Simulation summary

When the Ti-V compound TiV3 in P4/mmm, #123 is calculated with N12-SX, the density of states N(E) averaged over approximately E_F ± 0.2 eV is 1.221 states/eV per atom and the average Fermi velocity is 4.931 10⁵ m/s.
We ran DFT (r2SCAN) on the Mg-Hg-Rh-Ni compound MgHg3RhNi in C2/m, #12 (at 8 GPa) and found that its density of states N(E) averaged over approximately E_F ± 0.2 eV is 0.397 states/eV per atom.
We ran HISS on the Mg-In-Cu compound MgInCu4 in F-43m, #216 and found that its density of states N(E) averaged over approximately E_F ± 0.2 eV is 0.376 states/eV per atom.
We ran r²SCAN+SOC on barium platinum arsenide (BaPt2As) in I-42d, #122 (uniaxially strained by -3% along [110], zero transverse strain) and found that its density of states N(E) averaged over approximately E_F ± 0.2 eV is 0.299 states/eV per atom and its axial stress under uniaxial loading (tensile positive) is -2.805 GPa.
When calcium yttrium nickel arsenide (CaYNi2As2) in P-3m1, #164 is calculated with optB86b-vdW, the density of states N(E) averaged over approximately E_F ± 0.2 eV is 0.419 states/eV per atom.
We ran HSEsol on the Mg-Rh-Au compound Mg2RhAu4 in I4/mmm, #139 and found that its density of states N(E) averaged over approximately E_F ± 0.2 eV is 0.247 states/eV per atom.
When the Ti-V-Pd compound Ti4VPd3 in P4/mmm, #123 is calculated with WC, the density of states N(E) averaged over approximately E_F ± 0.2 eV is 1.178 states/eV per atom.
We ran rVV10 on PdNO2Cl6 in Cmmm, #65 (at 1.5 GPa) and found that its density of states N(E) averaged over approximately E_F ± 0.2 eV is 0.792 states/eV per atom, its spin polarization near the Fermi level is -34.91 % and its maximum local spin moment is 0.116 μ_B.